First-principles data

r2SCAN+rVV10 run on initially bare amorphous InGaZnO4, after replacing 3.4 O per nm² by 2 F each, 1.16 nm² cell (remark: a rebuilt layer, which a real surface needn't reach; from a provisional projection; one patch of a glass that a learned potential made) finished: mean F-Ga ICOHP (added F bonded to 1 Ga and 1 In) = -4.82 eV, mean F-Ga bond order ICOBI (added F bonded to 1 Ga and 1 In) = 0.42, mean F-In ICOHP (added F bonded to 1 Ga and 1 In) = -3.22 eV, mean F-In bond order ICOBI (added F bonded to 1 Ga and 1 In) = 0.32